{"compound": "free pair of neutral titanium and germanium atoms", "system": "head-on approach along the lowest potential curve found, at the stated c.m. energy", "method": "scalar-relativistic LDA", "remark": "not checked against measurements", "distance of closest approach (at 1 eV) [Å]": 1.696, "distance of closest approach (at 3 eV) [Å]": 1.623, "distance of closest approach (at 10 eV) [Å]": 1.464, "distance of closest approach (at 30 eV) [Å]": 1.252, "distance of closest approach (at 100 eV) [Å]": 0.995, "distance of closest approach (at 300 eV) [Å]": 0.754}
{"compound": "an isolated pair of neutral Y and La atoms", "system": "lowest electronic state found, head-on collision, by centre-of-mass energy", "method": "scalar-relativistic PBE0", "remark": "not checked against measurements", "distance of closest approach (at 1 eV) [Å]": 2.098, "distance of closest approach (at 3 eV) [Å]": 1.997, "distance of closest approach (at 10 eV) [Å]": 1.800, "distance of closest approach (at 30 eV) [Å]": 1.551, "distance of closest approach (at 100 eV) [Å]": 1.250, "distance of closest approach (at 300 eV) [Å]": 0.970}
{"compound": "free pair of neutral ruthenium and iridium atoms", "system": "head-on approach along the lowest potential curve found, at the stated c.m. energy", "method": "scalar-relativistic ωB97M-V", "remark": "not checked against measurements; lacks spin-orbit coupling, which matters here", "distance of closest approach (at 1 eV) [Å]": 1.763, "distance of closest approach (at 3 eV) [Å]": 1.692, "distance of closest approach (at 10 eV) [Å]": 1.557, "distance of closest approach (at 30 eV) [Å]": 1.388, "distance of closest approach (at 100 eV) [Å]": 1.170}
{"compound": "free pair of neutral manganese and yttrium atoms", "system": "head-on approach along the lowest potential curve found, at the stated c.m. energy", "method": "scalar-relativistic Hartree-Fock", "remark": "not checked against measurements", "distance of closest approach (at 3 eV) [Å]": 2.104, "distance of closest approach (at 10 eV) [Å]": 1.666, "distance of closest approach (at 30 eV) [Å]": 1.325, "distance of closest approach (at 100 eV) [Å]": 1.026, "distance of closest approach (at 300 eV) [Å]": 0.806, "distance of closest approach (at 1000 eV) [Å]": 0.584}